Simulation summary

- VHfCN [R3m, #160]: PET-MAD-S 1.6 (machine-learned potential) K$_0$ 254 GPa
- Sc8Te3Se [Amm2]: PBEsol K$_0$ 80 GPa
- TiZnCd₂ [P4/mmm, #123], on the lattice of TiZnIn2: r2SCAN (remark: doubtful) K$_0$ 73 GPa
- Ga$_6$N$_2$P$_3$As [P3m1, #156]: MACE-MPA-0 (machine-learned potential) K$_0$ 79 GPa
- LiMn$_2$Rh$_3$ [P4/mmm, #123]: PET-OMat-S (machine-learned potential) K$_0$ 143 GPa
- Mn5W4 [P-3m1]: PET-OMat-S (machine-learned potential) K$_0$ 210 GPa
- Hf$_3$Sn [Cmcm, #63]: PET-MAD-S 1.6 (machine-learned potential) K$_0$ 108 GPa
- CsNa$_2$Bi [Fm$\bar{3}$m, #225]: MACE-MPA-0 (machine-learned potential) K$_0$ 21 GPa
- IrS2 [Pa-3]: r2SCAN K$_0$ 181 GPa
- Cr2FeGaN [P4/mmm]: r2SCAN K$_0$ 100 GPa
- WN$_2$ [R$\bar{3}$m, #166]: PBEsol K$_0$ 338 GPa
- CuCoAl2 [P4/mmm]: SevenNet-l3i5 (machine-learned potential) K$_0$ 168 GPa
- ScZrFeGe$_2$ [C2/m, #12]: r2SCAN K$_0$ 136 GPa
- Ta2Cr3Cu [R-3m]: PET-OMat-S (machine-learned potential) K$_0$ 215 GPa
- FePt2Co [Pmmm]: PET-OMat-S (machine-learned potential) K$_0$ 68 GPa
- Au$_4$Sn$_2$BiSb [P2, #3]: PET-MAD-S 1.6 (machine-learned potential) K$_0$ 84 GPa
- CsRbBr2F4 [R-3m]: PET-MAD-S 1.6 (machine-learned potential) K$_0$ 19 GPa
- RhGa2 [Fm-3m], on the lattice of RhSn2: PBEsol K$_0$ 21 GPa
- RuP [Immm, #71]: PET-MAD-S 1.6 (machine-learned potential) K$_0$ 229 GPa
- LiYbCu$_2$P$_2$ [P$\bar{3}$m1, #164]: PET-OMat-S (machine-learned potential) K$_0$ 76 GPa
- SrH$_2$S$_2$ [P$\bar{3}$m1, #164]: LDA K$_0$ 21 GPa
- MnFe$_4$Pt$_3$Pd$_4$ [Pmmm, #47], in the unit cell of MnFe$_4$Pt$_3$Ni$_4$: r2SCAN K$_0$ 321 GPa
- CsBe4Sb3 [P4/mmm]: MACE-MPA-0 (machine-learned potential) K$_0$ 39 GPa
- RbIrPO$_6$ [P312, #149]: MACE-MPA-0 (machine-learned potential) K$_0$ 65 GPa
- Mg4ScAg5 [P4/mmm]: PET-OMat-S (machine-learned potential) K$_0$ 64 GPa
- Ni7Ag2 [P-62m], on the lattice of Ni7Cu2: EAM (force field) K$_0$ 207 GPa
- ordered AgAl$_{0.5}$Ga$_{0.5}$S$_2$ [I$\bar{4}$2m, #121]: r2SCAN K$_0$ 70 GPa
- LuAgO2 [P63/mmc]: PET-MAD-S 1.6 (machine-learned potential) K$_0$ 112 GPa
- Ca$_3$AlN$_3$ [Cmcm, #63]: SevenNet-l3i5 (machine-learned potential) K$_0$ 78 GPa
- K$_2$ScH$_5$ [P4/mmm, #123], in the unit cell of K$_2$AlH$_5$: PET-OMat-S (machine-learned potential) K$_0$ 29 GPa
- Sr$_2$MgAl$_3$ [Cm, #8]: PET-OMat-S (machine-learned potential) K$_0$ 36 GPa
- CoPt$_2$Al$_2$ [Imm2, #44]: EAM (force field) K$_0$ 173 GPa